DFT results

monoclinic GaIn3P2Sb2 in Pm, Al incorporated on the In sublattice (Al_{In}) (site 1 of 3), 1 in 12 by r²SCAN => a-axis lattice constant 7.446 angstrom, lattice parameter b 4.301 angstrom, lattice parameter c 7.538 angstrom, average distance from the dopant site to its 4 nearest neighbors 2.535 angstrom, lattice volume change on a per-atom basis -1.320 %
In6Ga2P3As5 in P1 by r²SCAN => a-axis lattice constant 4.178 angstrom, lattice parameter b 7.248 angstrom, lattice parameter c 14.53 angstrom
ZrTi3N4 in Pmmm by r²SCAN => a-axis lattice constant 3.068 angstrom, lattice parameter b 4.348 angstrom, lattice parameter c 6.140 angstrom, D_calc 5.896 g cm⁻³, mean nearest-neighbour (NN) spacing 2.134 angstrom, average distance between Zr and its 6 nearest neighbours 2.207 angstrom
Ba2BiTaO6 in R-3, Na substituting for Bi, 1 in 4 by PBEsol => a-axis lattice constant 5.982 angstrom, lattice parameter c 14.54 angstrom, average distance from the dopant site to its 6 nearest neighbors 2.286 angstrom, lattice volume change on a per-atom basis -3.263 %
PdNiGa in P4/nmm, Ag substituting for Pd, 1 in 8 by r²SCAN => a-axis lattice constant 3.540 angstrom, lattice parameter c 6.453 angstrom, average distance from the dopant site to its 13 nearest neighbors 2.859 angstrom, lattice volume change on a per-atom basis 0.864 %
monoclinic Cu2SnTe3 in Cm by r²SCAN => a-axis lattice constant 7.482 angstrom, lattice parameter b 12.99 angstrom, lattice parameter c 4.363 angstrom
Zn6SeTe5 in Pm by r²SCAN => a-axis lattice constant 7.395 angstrom, lattice parameter b 4.276 angstrom, lattice parameter c 10.46 angstrom
tetragonal BeHgS2 in P-4m2, Ag incorporated on the Hg sublattice (Ag_{Hg}), 1 in 8 by r²SCAN => a-axis lattice constant 3.674 angstrom, lattice parameter c 5.711 angstrom, average distance from the dopant site to its 4 nearest neighbors 2.512 angstrom, lattice volume change on a per-atom basis -1.116 %
BaFeS2O8 in P-3 by r²SCAN => a-axis lattice constant 5.060 angstrom, lattice parameter c 7.434 angstrom
monoclinic Be2MgTe3 in Cc by r²SCAN => a-axis lattice constant 7.246 angstrom, lattice parameter b 12.65 angstrom, lattice parameter c 7.182 angstrom
AlCTa2 MAX phase, Cd incorporated on the Al sublattice (Cd_{Al}), 1 in 8 by r²SCAN => a-axis lattice constant 3.081 angstrom, lattice parameter c 14.04 angstrom, average distance from the dopant site to its 12 nearest neighbors 2.994 angstrom, lattice volume change on a per-atom basis 1.007 %
rhombohedral PbS2Sn in R3m, Sb incorporated on the S sublattice (Sb_{S}) (6-fold site), 1 in 14 by r2SCAN+rVV10 => a-axis lattice constant 4.021 angstrom, lattice parameter c 22.58 angstrom, average distance from the dopant site to its 6 nearest neighbors 3.089 angstrom, lattice volume change on a per-atom basis 0.726 %